## InGaAsN (Pmm2, orthorhombic)
SevenNet-0 (machine-learned potential) results
E_mix (ref. InGaN2 and InGaAs2, both P-4m2): 234.9 meV per atom